formula	space group	case	theory	remark	result
CdZn4Sc6Si	Cmmm	-	MACE-MPA-0 (machine-learned potential)	-	cell volume per atom 19.0 Å3/atom
Hf3Cr3AsP2	P-62m	-	r2SCAN+rVV10	-	formation enthalpy -0.78 eV/atom
Ca3STe2(11-20) surface	P-3m1	thickness t = 6.4 Å	GGA-PBEsol	-	calculated band gap 1.12 eV
Au2CaGe2	I4/mmm	As substitutional on Ge, 1/10 substitution	AM05	doubtful: it includes the strain energy of another functional's geometry	substitutional energy 0.10 eV